[PBEsol] vacancy-compensated Lu-doped Pca2₁ HfO₂, Lu on 6.25% of cation sites and vacancies on 1.56% of O sites, biaxially strained (+2%) (111) film, one Hf₃₀Lu₂O₆₃ special quasi-random supercell, monodomain state, direction 1 the long axis and direction 3 the polar axis, with P measured from fluorite (remark: not checked against measurements): elastic constant C11 = 299 GPa, elastic constant C22 = 365 GPa, elastic constant C33 = 367 GPa, elastic constant C23 = 113 GPa, elastic constant C13 = 84 GPa, elastic constant C12 = 110 GPa
[r2SCAN] polar orthorhombic (Pca21) Hf0.5Zr0.5O2 with Ti on 12.5% of the cation sites, (111) film at +2% biaxial strain, one quasi-random Hf14Zr14Ti4O64 cell, single domain, axis 1 the long one and 3 along the polarization as counted from fluorite (remark: not checked against measurements): elastic constant C11 = 152 GPa, elastic constant C22 = 343 GPa, elastic constant C33 = 332 GPa, elastic constant C23 = 93 GPa, elastic constant C13 = 7 GPa, elastic constant C12 = 49 GPa
[PBEsol] Mg,Ta-codoped polar orthorhombic Hf₀.₅Zr₀.₅O₂ (Pca2₁) with 3.12% Mg and 6.25% Ta on the cation sites, stress-free, one Zr₁₅Hf₁₄Ta₂MgO₆₄ SQS, monodomain, 1 = long axis, 3 = polarization direction with fluorite as the nonpolar reference (remark: not checked against measurements): elastic constant C11 = 367 GPa, elastic constant C22 = 381 GPa, elastic constant C33 = 371 GPa, elastic constant C23 = 125 GPa, elastic constant C13 = 109 GPa, elastic constant C12 = 143 GPa
[HSE06] Ca,W-codoped polar orthorhombic ZrO₂ (Pca2₁) with 3.12% Ca and 3.12% W on the cation sites, stress-free, one Zr₃₀CaWO₆₄ SQS, monodomain, 1 = long axis, 3 = polarization direction with fluorite as the nonpolar reference (remark: not checked against measurements): elastic constant C11 = 296 GPa, elastic constant C22 = 381 GPa, elastic constant C33 = 375 GPa, elastic constant C23 = 121 GPa, elastic constant C13 = 79 GPa, elastic constant C12 = 110 GPa
[PBEsol] ZrO₂:(Y,H) in the polar Pca2₁ phase, 3.12% cation-site Y and 1.56% anion-site H, stress-free, one Zr₃₁YO₆₃H SQS, monodomain, 1 = long axis, 3 = polarization direction with fluorite as the nonpolar reference (remark: not checked against measurements): elastic constant C11 = 359 GPa, elastic constant C22 = 371 GPa, elastic constant C33 = 360 GPa, elastic constant C23 = 125 GPa, elastic constant C13 = 112 GPa, elastic constant C12 = 144 GPa
[r2SCAN+rVV10] wurtzite ZnS with Mg on 33.3% of the cation sites, stress-free, one quasi-random Zn32Mg16S48 cell, single domain (remark: not checked against measurements): elastic constant C11 = 113 GPa, elastic constant C12 = 58 GPa, elastic constant C13 = 48 GPa, elastic constant C33 = 128 GPa, elastic constant C44 = 24 GPa
[HSE06] polar orthorhombic (space group No. 29) Hf₀.₅Zr₀.₅O₂ with Sr on 3.12% of cation sites, compensating V_O on 1.56% and uncompensated V_O on 3.12% of O sites, stress-free, one Zr₁₆Hf₁₅SrO₆₁ SQS, monodomain, 1 = long axis, 3 = polarization direction with fluorite as the nonpolar reference (remark: not checked against measurements): elastic constant C11 = 332 GPa, elastic constant C22 = 383 GPa, elastic constant C33 = 375 GPa, elastic constant C23 = 125 GPa, elastic constant C13 = 102 GPa, elastic constant C12 = 131 GPa
[r2SCAN+rVV10] polar orthorhombic (Pca21) ZrO2 with Y on 12.5% of the cation sites and compensating vacancies on 3.12% of the O sites, (001) film at 0% biaxial strain, one quasi-random Zr28Y4O62 cell, single domain, axis 1 the long one and 3 along the polarization as counted from fluorite (remark: not checked against measurements; a more distorted form of the stress-free polar phase is lower): elastic constant C11 = 340 GPa, elastic constant C22 = 364 GPa, elastic constant C33 = 376 GPa, elastic constant C23 = 132 GPa, elastic constant C13 = 118 GPa, elastic constant C12 = 144 GPa
[LDA] polar orthorhombic (Pca21) Hf0.5Zr0.5O2 with Mg on 3.12% of the cation sites, compensating vacancies on 1.56% of the O sites and uncompensated vacancies on 1.56% of the O sites, stress-free, one quasi-random Zr16Hf15MgO62 cell, single domain, axis 1 the long one and 3 along the polarization as counted from fluorite (remark: not checked against measurements): elastic constant C11 = 388 GPa, elastic constant C22 = 394 GPa, elastic constant C33 = 383 GPa, elastic constant C23 = 134 GPa, elastic constant C13 = 128 GPa, elastic constant C12 = 159 GPa
[HSE06] wurtzite GaN with Li on 8.33% of the cation sites and Ti on 16.7% of the cation sites, stress-free, one quasi-random Ga36Ti8Li4N48 cell, single domain (remark: not checked against measurements): elastic constant C11 = 304 GPa, elastic constant C12 = 124 GPa, elastic constant C13 = 101 GPa, elastic constant C33 = 302 GPa, elastic constant C44 = 84 GPa